DFT results

- Mg4ZnHgAs4 (space group P3m1): PBEsol (remark: doubtful: the gap is so narrow that the bands may be crossed or inverted) computed smallest direct gap 0.182 eV
- SrMoFeP₂ (space group I4̄m2, tetragonal): HSE06 density of states within about 0.2 eV of the Fermi level 0.210 states/eV per atom, spin polarisation near the Fermi level -9.14 %, shear modulus (Hill average) 38.45 GPa, Young's modulus (Hill average) 100.3 GPa, elastic constant C11 157.1 GPa, elastic constant C12 74.46 GPa
- ZnGeIn₂O₅ (space group P3m1, trigonal): LDA volume 12.1 Å³ per atom
- SrMgCoGa₂ (space group P4/mmm, tetragonal), in the ferromagnetic phase: PBEsol largest spin moment on one atom 0.000 μB
- SNF₃ (space group Pnma, orthorhombic): HSE06+D3 computed band gap 6.39 eV
- SiSn (space group I4̄, tetragonal), +1.6% biaxial strain in (001), no Poisson relaxation: HSE06 computed band gap 0.99 eV
- CaNiN (space group P4/mmm), -0.8% uniaxial strain along [001]: r²SCAN lattice constant a 3.571 Å, lattice constant c 3.484 Å, density 4.215 g/cm³, mean distance to the nearest neighbour 2.003 Å, shortest distance from Ca to its first shell of neighbours 2.525 Å, longest distance from Ca to its first shell of neighbours 2.525 Å
- SiC (space group I4̄, tetragonal): r²SCAN electron effective mass 0.29 electron masses; vs experiment: SiC (α, P63mc): electron mass 0.6 m_e (averaged effective mass)
- CaLaY₂Te₄ (space group P2/m, monoclinic): PET-OMAD-S (machine-learned potential) shear modulus (Hill average) 19.98 GPa, Young's modulus (Hill average) 53.85 GPa, Poisson's ratio (Hill average) 0.347, longitudinal speed of sound in a polycrystal 3.752 km/s, transverse speed of sound in a polycrystal 1.815 km/s, elastic Debye temperature 196.2 K
- W2Ru7Ir (space group P3m1): PBEsol volume 13.9 Å³ per atom
- ScNi₄Zn (space group F4̄3m, cubic), (001) in-plane biaxial strain of +1.5%: HSE06 volume 12.7 Å³ per atom
- Mo₂C (space group P3̄1m, trigonal): PBEsol density of states within about 0.2 eV of the Fermi level 0.647 states/eV per atom
- Hf₂Zr₂CrN₅ (space group Immm, orthorhombic), magnetic moments reversed on every other (001) plane: r²SCAN volume 11.4 Å³ per atom
- FeGe₂ (space group P4/mmm, tetragonal), in the ferromagnetic phase: MS0 (remark: doubtful) formation energy -0.06 eV per atom
- LiMn₃O₆ (space group C2/m, monoclinic): PBEsol+U+SOC magnetic moment 1.00 μB per atom
- B₂PAs (space group R3m, rhombohedral), +2.4% biaxial strain in (101̄0), no Poisson relaxation: DD-PBE0 computed smallest direct gap 3.187 eV
- Zr₃Ti₃Ta₂N₂ (space group Fmmm, orthorhombic): PBEsol formation energy -0.74 eV per atom
- Sr₂Pd₄As₃Pb (space group P4̄m2, tetragonal): PET-MAD-S 1.6 (machine-learned potential) formation energy -0.77 eV per atom
- Ni2Ge (space group P-62m), on the lattice of Pt2Ge: HISS+SOC computed band gap 0.00 eV
- Na3VTe4 (space group P-43m): PET-OMAD-S (machine-learned potential) volume 52.7 Å³ per atom
- RuPt₂NiAl₄ (space group Cmmm, orthorhombic), +2% biaxial strain in (010), no Poisson relaxation: LDA density of states within about 0.2 eV of the Fermi level 0.406 states/eV per atom
- Cs₂TaOCl₅ (space group I4mm, tetragonal): r²SCAN hole mass (harmonic mean over directions) 1.993 m_e
- Sr₂SiGeH₁₂ (space group R3̄m, rhombohedral), (0001) in-plane biaxial strain of +2.4%: DD-RSH-CAM computed band gap 2.48 eV
- MgCd₂Te₃ (space group C222, orthorhombic), 13% unlike-species pairs, C222 ordering: PET-MAD-S 1.6 (machine-learned potential) energy relative to the C2 order 0.777 meV/atom